[LDA+SOC] SrAgCu2 in R-3m: calculated band gap = 0.00 eV
[HSE06] CdMgSSe in P-4m2: calculated band gap = 2.72 eV
[HSE06] Ca2Si in Fm-3m, +4.5% uniaxial strain along [001]: calculated band gap = 0.90 eV [experiment: unstrained Ca2Si (Pnma): band gap 0.9 eV (298 K)]
[HSE06] Cd2SeTe in R3m, -1% uniaxial strain along [0001]: calculated band gap = 1.07 eV